formula; space group; theory; result
SnNi2Er2; P4/mbm; GGA-PBEsol; spin polarisation of the current, negative for the minority spin 0.00 %
Ca3Pd2; I4/mmm; r2SCAN+rVV10; "spin polarisation of the current, negative for the minority spin 0.00 %; root-mean-square Fermi velocity 6.11 10⁵ m/s; lowest plasma frequency of any direction 3.65 eV; resistivity times mean free path 21.3 10⁻¹⁶ Ω m²; resistivity times mean free path, along the best axis 19.1 10⁻¹⁶ Ω m²; resistivity times mean free path, along the worst axis 22.6 10⁻¹⁶ Ω m²"
CaIn4; C2/m; r2SCAN+rVV10; "spin polarisation of the current, negative for the minority spin 0.00 %; root-mean-square Fermi velocity 6.80 10⁵ m/s; lowest plasma frequency of any direction 2.88 eV; resistivity times mean free path 29.1 10⁻¹⁶ Ω m²; resistivity times mean free path, along the best axis 24.9 10⁻¹⁶ Ω m²; resistivity times mean free path, along the worst axis 39.7 10⁻¹⁶ Ω m²"
Au2Mg; Pnma; r2SCAN+rVV10; "spin polarisation of the current, negative for the minority spin 0.00 %; root-mean-square Fermi velocity 11.05 10⁵ m/s; lowest plasma frequency of any direction 6.73 eV; resistivity times mean free path 11.8 10⁻¹⁶ Ω m²; resistivity times mean free path, along the best axis 11.2 10⁻¹⁶ Ω m²; resistivity times mean free path, along the worst axis 12.3 10⁻¹⁶ Ω m²"
BeTa; Cmcm; r2SCAN meta-GGA; "spin polarisation of the current, negative for the minority spin 0.00 %; lowest plasma frequency of any direction 4.67 eV; highest plasma frequency of any direction 6.18 eV; resistivity times mean free path 8.9 10⁻¹⁶ Ω m²; resistivity times mean free path, along the best axis 6.3 10⁻¹⁶ Ω m²; resistivity times mean free path, along the worst axis 11.6 10⁻¹⁶ Ω m²"
Zr2BS; R-3m; r2SCAN meta-GGA; "spin polarisation of the current, negative for the minority spin 0.00 %; lowest plasma frequency of any direction 2.91 eV; highest plasma frequency of any direction 5.67 eV; resistivity times mean free path 14.4 10⁻¹⁶ Ω m²; resistivity times mean free path, along the best axis 10.9 10⁻¹⁶ Ω m²; resistivity times mean free path, along the worst axis 39.9 10⁻¹⁶ Ω m²"
In3Cu2; P-3m1; r2SCAN meta-GGA; "spin polarisation of the current, negative for the minority spin 0.00 %; lowest plasma frequency of any direction 7.38 eV; highest plasma frequency of any direction 7.69 eV; resistivity times mean free path 10.0 10⁻¹⁶ Ω m²; resistivity times mean free path, along the best axis 9.9 10⁻¹⁶ Ω m²; resistivity times mean free path, along the worst axis 10.2 10⁻¹⁶ Ω m²"
Ni3SrGe2; P63/mmc; r2SCAN meta-GGA; "spin polarisation of the current, negative for the minority spin 0.00 %; lowest plasma frequency of any direction 1.16 eV; highest plasma frequency of any direction 5.89 eV; resistivity times mean free path 13.2 10⁻¹⁶ Ω m²; resistivity times mean free path, along the best axis 9.1 10⁻¹⁶ Ω m²; resistivity times mean free path, along the worst axis 132.2 10⁻¹⁶ Ω m²"
C11b WSi2; -; r2SCAN meta-GGA; "spin polarisation of the current, negative for the minority spin 0.00 %; lowest plasma frequency of any direction 2.62 eV; highest plasma frequency of any direction 2.95 eV; resistivity times mean free path 51.5 10⁻¹⁶ Ω m²; resistivity times mean free path, along the best axis 45.4 10⁻¹⁶ Ω m²; resistivity times mean free path, along the worst axis 55.3 10⁻¹⁶ Ω m²"
NaMo6Se8; R-3; r2SCAN meta-GGA; "spin polarisation of the current, negative for the minority spin 0.00 %; lowest plasma frequency of any direction 1.08 eV; highest plasma frequency of any direction 1.46 eV; resistivity times mean free path 48.5 10⁻¹⁶ Ω m²; resistivity times mean free path, along the best axis 41.6 10⁻¹⁶ Ω m²; resistivity times mean free path, along the worst axis 72.8 10⁻¹⁶ Ω m²"
Ba4O3; R-3m; r2SCAN meta-GGA; "spin polarisation of the current, negative for the minority spin 0.00 %; lowest plasma frequency of any direction 1.66 eV; highest plasma frequency of any direction 2.66 eV; resistivity times mean free path 33.8 10⁻¹⁶ Ω m²; resistivity times mean free path, along the best axis 27.8 10⁻¹⁶ Ω m²; resistivity times mean free path, along the worst axis 59.4 10⁻¹⁶ Ω m²"
Pt2Si; P-62m; r2SCAN meta-GGA; "spin polarisation of the current, negative for the minority spin 0.00 %; lowest plasma frequency of any direction 3.62 eV; highest plasma frequency of any direction 4.54 eV; resistivity times mean free path 22.5 10⁻¹⁶ Ω m²; resistivity times mean free path, along the best axis 16.7 10⁻¹⁶ Ω m²; resistivity times mean free path, along the worst axis 27.3 10⁻¹⁶ Ω m²"
In5Te6; R-3m; r2SCAN+rVV10; "spin polarisation of the current, negative for the minority spin 0.00 %; root-mean-square Fermi velocity 8.35 10⁵ m/s; lowest plasma frequency of any direction 1.96 eV; resistivity times mean free path 25.1 10⁻¹⁶ Ω m²; resistivity times mean free path, along the best axis 18.4 10⁻¹⁶ Ω m²; resistivity times mean free path, along the worst axis 94.6 10⁻¹⁶ Ω m²"
Ag2Mg2Li; Cmcm; r2SCAN meta-GGA; "spin polarisation of the current, negative for the minority spin 0.00 %; lowest plasma frequency of any direction 6.76 eV; highest plasma frequency of any direction 7.48 eV; resistivity times mean free path 10.5 10⁻¹⁶ Ω m²; resistivity times mean free path, along the best axis 9.6 10⁻¹⁶ Ω m²; resistivity times mean free path, along the worst axis 12.0 10⁻¹⁶ Ω m²"
GaV4C3; P63/mmc; r2SCAN meta-GGA; "spin polarisation of the current, negative for the minority spin 0.00 %; lowest plasma frequency of any direction 1.40 eV; highest plasma frequency of any direction 2.99 eV; resistivity times mean free path 22.2 10⁻¹⁶ Ω m²; resistivity times mean free path, along the best axis 17.3 10⁻¹⁶ Ω m²; resistivity times mean free path, along the worst axis 52.3 10⁻¹⁶ Ω m²"
SrSi2; P-3m1; r2SCAN meta-GGA; "spin polarisation of the current, negative for the minority spin 0.00 %; lowest plasma frequency of any direction 2.46 eV; highest plasma frequency of any direction 3.22 eV; resistivity times mean free path 38.8 10⁻¹⁶ Ω m²; resistivity times mean free path, along the best axis 33.7 10⁻¹⁶ Ω m²; resistivity times mean free path, along the worst axis 55.9 10⁻¹⁶ Ω m²"
ZnV3; Pm-3n; r2SCAN meta-GGA; "spin polarisation of the current, negative for the minority spin 0.00 %; lowest plasma frequency of any direction 2.53 eV; highest plasma frequency of any direction 2.53 eV; resistivity times mean free path 14.2 10⁻¹⁶ Ω m²; resistivity times mean free path, along the best axis 14.2 10⁻¹⁶ Ω m²; resistivity times mean free path, along the worst axis 14.2 10⁻¹⁶ Ω m²"
Ba4Nb3O10; I4/mmm; r2SCAN meta-GGA; "spin polarisation of the current, negative for the minority spin 0.00 %; lowest plasma frequency of any direction 1.50 eV; highest plasma frequency of any direction 4.05 eV; resistivity times mean free path 22.6 10⁻¹⁶ Ω m²; resistivity times mean free path, along the best axis 17.1 10⁻¹⁶ Ω m²; resistivity times mean free path, along the worst axis 63.3 10⁻¹⁶ Ω m²"
ZrAl3-type InPd3; I4/mmm; r2SCAN meta-GGA; "spin polarisation of the current, negative for the minority spin 0.00 %; lowest plasma frequency of any direction 3.15 eV; highest plasma frequency of any direction 3.31 eV; resistivity times mean free path 31.1 10⁻¹⁶ Ω m²; resistivity times mean free path, along the best axis 29.3 10⁻¹⁶ Ω m²; resistivity times mean free path, along the worst axis 35.4 10⁻¹⁶ Ω m²"
BeY5S4; I4/m; r2SCAN meta-GGA; "spin polarisation of the current, negative for the minority spin 0.00 %; lowest plasma frequency of any direction 2.54 eV; highest plasma frequency of any direction 2.72 eV; resistivity times mean free path 34.2 10⁻¹⁶ Ω m²; resistivity times mean free path, along the best axis 30.4 10⁻¹⁶ Ω m²; resistivity times mean free path, along the worst axis 36.5 10⁻¹⁶ Ω m²"
Al10Ru2La; Cmcm; r2SCAN meta-GGA; "spin polarisation of the current, negative for the minority spin 0.00 %; lowest plasma frequency of any direction 2.05 eV; highest plasma frequency of any direction 2.32 eV; resistivity times mean free path 40.9 10⁻¹⁶ Ω m²; resistivity times mean free path, along the best axis 38.2 10⁻¹⁶ Ω m²; resistivity times mean free path, along the worst axis 45.7 10⁻¹⁶ Ω m²"
Hf3NaN4; P63/mmc; r2SCAN meta-GGA; "spin polarisation of the current, negative for the minority spin 0.00 %; lowest plasma frequency of any direction 0.75 eV; highest plasma frequency of any direction 4.07 eV; resistivity times mean free path 26.1 10⁻¹⁶ Ω m²; resistivity times mean free path, along the best axis 17.7 10⁻¹⁶ Ω m²; resistivity times mean free path, along the worst axis 520.1 10⁻¹⁶ Ω m²"
Nb4As3; Cmcm; r2SCAN+rVV10; "spin polarisation of the current, negative for the minority spin 0.00 %; root-mean-square Fermi velocity 2.86 10⁵ m/s; lowest plasma frequency of any direction 2.30 eV; resistivity times mean free path 24.9 10⁻¹⁶ Ω m²; resistivity times mean free path, along the best axis 23.0 10⁻¹⁶ Ω m²; resistivity times mean free path, along the worst axis 26.4 10⁻¹⁶ Ω m²"
Ti4La3O12; Amm2; r2SCAN+rVV10; "spin polarisation of the current, negative for the minority spin 0.00 %; root-mean-square Fermi velocity 2.75 10⁵ m/s; lowest plasma frequency of any direction 1.87 eV; resistivity times mean free path 32.3 10⁻¹⁶ Ω m²; resistivity times mean free path, along the best axis 26.5 10⁻¹⁶ Ω m²; resistivity times mean free path, along the worst axis 40.5 10⁻¹⁶ Ω m²"